When BiKSSe (space group R3m) is calculated with r2SCAN+D3(BJ), the computed energy gap is 1.65 eV.
We ran hybrid DFT (HSE06) on Ge5C3 (space group R3m) (same cell size and shape as Si5C3) and found that its computed energy gap is 0.00 eV.
We ran GW (G0W0 from PBEsol) on GaBa2O3Cl (space group P4/nmm) and found that its computed energy gap is 3.26 eV.
When cadmium mercury zinc selenide (CdHgZn5Se7) (space group R3m) is calculated with N12, the computed energy gap is 0.36 eV.
When Al2B4N3P3 (space group C222) (+3% axial strain along [100] at fixed cross-section) is calculated with DFT (r2SCAN), the computed energy gap is 0.60 eV.
We ran HISS+SOC on In3Te4 (space group R-3m) (+0.75% uniaxial strain along [1-100]) and found that its computed energy gap is 0.00 eV.
When vanadium oxide (V2O5) (space group P-1) (P = 12 GPa) is calculated with evGW0@r2SCAN, the computed energy gap is 3.09 eV. In experiments on V2O5 (orthorhombic, Pmmn) at ambient pressure, the optical gap is 2.2 eV (single crystal, optical absorption edge).
When the Ba-Pd-In compound BaPdIn2 (space group Cmcm) is calculated with hybrid DFT (HSE06), the computed energy gap is 0.00 eV.
We ran DFT (r2SCAN) on zirconium titanium lead antimonide (Zr2Ti2PbSb) (space group I4mm) and found that its computed energy gap is 0.00 eV.
When the Y-Zn-Ga compound YZnGa (space group P63mc) (P = 12 GPa) is calculated with DFT (r2SCAN), the computed energy gap is 0.00 eV.
When magnesium molybdenum selenide (MgMoSe4) (space group C2/c) (biaxially strained by +3% in the (010) plane) is calculated with DFT (r2SCAN), the computed energy gap is 0.21 eV.
When calcium gold zinc silicide (CaAuZn2Si) (space group I4mm) (under uniaxial strain of -2.4% in the [100] direction) is calculated with WC, the computed energy gap is 0.00 eV.
We ran DFT (PBEsol) on strontium lead sulfide (SrPb4S5) (space group Immm) and found that its computed energy gap is 0.85 eV.
We ran HSE12s on BaLaAuO4 (space group I4mm) (remark: doubtful) and found that its computed energy gap is 0.54 eV.
When potassium lithium platinum oxide (K2Li2PtO4) (space group C2/m) is calculated with DSH, the computed energy gap is 4.81 eV.
We ran hybrid DFT (HSE06) on Ga2B2AsBi3 (space group C2) and found that its computed energy gap is 0.00 eV.
When CdCuZn2 (space group P4/mmm) is calculated with HSE03, the computed energy gap is 0.00 eV.
When Ga6ZnSiN8 (space group P-42m) is calculated with DFT (PBEsol), the computed energy gap is 1.67 eV.
We ran HISS on ordered In0.8Al0.2As (space group R3m) (same cell size and shape as In4AlP5) and found that its computed energy gap is 1.81 eV.
When Cs2Ca2SbBi (space group P4mm) is calculated with PBEsol+D3(BJ), the computed energy gap is 1.65 eV.
When barium palladium germanide (BaPdGe3) (space group Fmm2) is calculated with BLYP, the computed energy gap is 0.00 eV.
When HgCu2GeSe2Te2 (space group Fmm2) (biaxially strained by -1.6% in the (010) plane) is calculated with hybrid DFT (HSE06) (remark: doubtful), the computed energy gap is 0.36 eV.
When MgCd2Zn2O5 (space group R3m) (-1% biaxial strain in the (10-10) plane) is calculated with HISS, the computed energy gap is 2.62 eV.
When ordered Cs0.5K0.5MgSb0.25P0.75 (space group I4mm) (same cell size and shape as Cs2K2Mg4SbAs3) is calculated with evGW0@PBEsol, the computed energy gap is 1.83 eV.